r2SCAN predicts that Zr8Fe2Pd (C2/m) has a density of states at the Fermi level of 0.81 per eV per atom.

r2SCAN predicts that Co3ZnB2 (C2/m) has a mean Co Bader volume of 9.8 Å3, a mean Zn Bader volume of 11.7 Å3 and a mean B Bader volume of 6.7 Å3.

r²SCAN+rVV10 shifted to the HSE06 gap gives AgC12N2H8Cl (C2) a static index of refraction (electronic only) of 1.96, a high-frequency relative permittivity of 3.83, a refractive index at 589 nm of 2.05, a birefringence Δn at long wavelengths of 0.583, a Δn at 589 nm of 0.696 and an E_onset (direct absorption, α = 1/μm) of 2.69 eV.

r2SCAN gives V2Co9Zn (P4/mmm) a worst-axis resistivity scaling figure of merit ρ0 × λ of 22.0 ×10⁻¹⁶ Ω m² and a transport spin polarisation of -43 %.